BeP2 [C2/c], V substituting for P (site 1 of 5), 1 in 16 / SevenNet-l3i5 (machine-learned potential) / substitution energy E_sub: 2.50 eV
Sc4InAl [P-6m2], (11-20) surface, 7.4 Å film / r²SCAN / mean distance to the closest neighbouring atom: 2.939 angstrom / slab thickness d between the centres of the outermost atoms: 5.239 angstrom / closest atom–atom distance: 2.783 angstrom